When a Ga atom (bonded to 4 O; 3.40 Å from the defect) at an O vacancy (charge +2; the missing O was bonded to 1 In and 3 Ga; nearest metals In at 2.0 Å, Ga at 2.3 Å, Ga at 2.3 Å, Ga at 2.6 Å and Ga at 3.4 Å) in non-crystalline In–Ga–Zn oxide with [In]:[Ga]:[Zn] = 1:2:1 is calculated with LAK on r2SCAN geometries (remark: such values missed their lab check; a learned potential made the glass; includes a lasting rearrangement of the glass), the quadrupole coupling C_Q of ⁷¹Ga is 9.2 MHz. When the reaction Sc(cyclo[CCHCHCHCH])Cp2* → ScCp2* + cyclo[CCHCHCHCH]* on Sc/Si-terminated ScSi(010) (axes c < a < b) is calculated with RPBE//rev-vdW-DF2 (remark: an adsorbate's ring lies on the surface, and has nearly left its metal; the saddle has no imaginary mode on a rigid slab; the barrier may be too low, as DFT didn't follow the whole path), the activation barrier from the adsorbed reactant is 0.67 eV. When C on O's site next to N on O's site in monoclinic ZrO2 [P21/c] (charge 0, spin 1/2, on the O site with 4 Zr at a mean 2.21 Å and the O site with 3 Zr at a mean 2.09 Å, about C1 symmetry, nucleus: O with 4 Zr at 2.12 to 2.28 Å, 3.4 Å from the atom with the most spin) is calculated with DD-PBE0 on HSE06 geometries (remark: this charge is never the stable one), the isotropic ¹⁷O hyperfine coupling a is -8.08 MHz, the axial ¹⁷O hyperfine coupling b (A∥ = a + 2b) is -2.24 MHz, the quadrupole coupling eQVzz/h of ¹⁷O is -1.02 MHz and the net spin on the atom (in its Voronoi cell) is 0.017 electrons. We ran r2SCAN+rVV10//rev-vdW-DF2 on the reaction Al(dmap)(CH3)2* → Al(dmap)(CH3)* + CH3* on Al-terminated Ni2Al3(10-11) (dmap: 1-dimethylamino-2-propoxide) (remark: the same calculation in rev-vdW-DF2 missed its lab check; the saddle has no imaginary mode on a rigid slab) and found that its activation barrier from the adsorbed reactant is 0.26 eV and its energy of the transition state relative to the gas-phase reactant is -1.37 eV. We ran GGA-PBEsol on a single Al adatom on Ag(100) (remark: the same calculation in r2SCAN+rVV10 missed its lab check on metal adatoms) and found that its adsorption energy from the free atom (negative if bound) is -3.468 eV. When Al substituting for W at the coincidence interface of tetragonal WSi2(110) with Si-terminated 3C-SiC(111) (one solute atom per 0.71 nm², matched at 4:9 surface cells, rotated by 0.2°, SiC strained by -1.7% and -2.5%) is calculated with GGA-PBEsol (remark: the same calculation in r2SCAN missed its lab check; an idealized interface, with no sites tried inside the SiC; includes a transfer of charge that parted faces wouldn't have), the Rice-Wang change in the work of separation per solute atom (negative if embrittling) (solute on the SiC fracture surface) is -1.82 eV. When one Kr atom in a-Nb2O5 (solute at rest in its lowest-energy site in one amorphous cell, centred 2.71 Å from the nearest atom of the solute-free host, minimum solute–host separation r(Kr–O) = 2.90 Å) is calculated with r2SCAN+rVV10 (remark: a learned potential made the glass), the harmonic wavenumber of the guest with the glass held still (highest mode) is 120 cm-1, the harmonic wavenumber of the guest with the glass held still (2nd highest mode) is 100 cm-1 and the harmonic wavenumber of the guest with the glass held still (3rd highest mode) is 70 cm-1. When an O atom (bonded to 1 In, 1 Ga and 2 Zn; 3.56 Å from the defect) at an O vacancy holding one H (charge -1; as H on metal; the missing O was bonded to 1 In and 2 Ga; nearest metals Ga at 1.9 Å, Ga at 2.0 Å, In at 2.3 Å, In at 3.0 Å and Zn at 3.5 Å) in non-crystalline In–Ga–Zn oxide with [In]:[Ga]:[Zn] = 2:1:1 is calculated with LAK on r2SCAN geometries (remark: such values missed their lab check; a learned potential made the glass; it may ionize in a larger cell; metals trap two of the electrons, and in HSE06 such forms are almost never as stable as charge +1), the quadrupole coupling C_Q of ¹⁷O is 2.55 MHz. When gaseous InMe2(nPr) (name: dimethyl(propyl)indium) is calculated with binary-encounter-Bethe (BEB) theory on Hartree-Fock orbitals with an ωB97M-V threshold (remark: this method missed its lab check), the peak total electron-impact ionization cross section is 18.5 Å². When dissolved Fe in MoC [P-6m2] (rich limits set by the pure elements or spontaneous vacancies, ignoring other compounds) is calculated with RPBE on r2SCAN geometries (remark: the same calculation in r2SCAN missed its lab check), the equilibrium activation energy of diffusion by Mo vacancies, from its most stable site (Mo-rich) is 8.37 eV and the equilibrium activation energy of diffusion by Mo vacancies, from its most stable site (C-rich) is 8.01 eV. When the As_Ge-F_O associate in rutile GeO2 (charge +1, spin 1/2, about Cs symmetry, nucleus: O with 1 As at 1.78 Å and 2 Ge at 1.93 to 1.95 Å, 1.78 Å from the atom with the most spin) is calculated with PBEsol on HSE06 geometries (remark: this charge is never the stable one), the isotropic ¹⁷O hyperfine coupling a is -27.3 MHz, the axial ¹⁷O hyperfine coupling b (A∥ = a + 2b) is -5.31 MHz, the quadrupole coupling eQVzz/h of ¹⁷O is 8.15 MHz and the net spin on the atom (in its Voronoi cell) is 0.030 electrons. We ran HSE06-D3(BJ)//r2SCAN+rVV10 on the reaction O-Zr(NMe2)(OH)2* + H2O → O-Zr(OH)3* + HNMe2 (co-reactant's ligand exchange; following O-H* + Zr(NMe2)4 → O-Zr(NMe2)3* + HNMe2 and then O-Zr(NMe2)3* + H2O → O-Zr(NMe2)2(OH)* + HNMe2 and then O-Zr(NMe2)2(OH)* + H2O → O-Zr(NMe2)(OH)2* + HNMe2; the grafted Zr is bonded to one O and one OH of the surface) on hydroxylated α-cristobalite SiO2(101) (single silanols, 4.9 OH/nm²) (calculated in a cell of 1.63 square nanometers) and found that its theoretical gap of the thin slab with its surface states (before the step) is 5.05 eV, its highest occupied level of the slab (before the step, relative to vacuum) is -6.11 eV, its lowest unoccupied level of the slab (before the step, relative to vacuum) is -1.06 eV, its theoretical gap of the thin slab with its surface states (at the transition state) is 4.95 eV, its theoretical gap of the thin slab with its surface states (after the step, with any gaseous product gone) is 7.46 eV and its highest occupied level of the slab (after the step, with any gaseous product gone, relative to vacuum) is -8.61 eV.